Computed values

Q: What does r2SCAN+U+rVV10 give for CsBaCrCl6 (P312)?
A: The number of 3p electrons per chlorine atom in filled states is 5.6 and the centre of gravity of the occupied Cl 3p states with respect to the top of the valence band is -1.27 eV.

Task: estimate the r2SCAN result for Cr5Ga (Cmmm).
Answer: magnetization M 0.50 μB per atom